- Li2PtH4 (space group I4/mmm): r2SCAN+rVV10 formation energy per atom -0.46 eV atom⁻¹
- simple cubic bismuth (space group Pm$\bar{3}$m): r²SCAN formation energy per atom 0.07 eV atom⁻¹
- KCu$_6$S$_2$ (space group I4/mmm): r2SCAN+rVV10 formation energy per atom -0.38 eV atom⁻¹
- wurtzite gallium arsenide (space group P6$_3$mc): r2SCAN+rVV10 formation energy per atom -0.43 eV atom⁻¹; vs expt.: GaAs (F-43m): formation enthalpy -71 kJ/mol (298 K)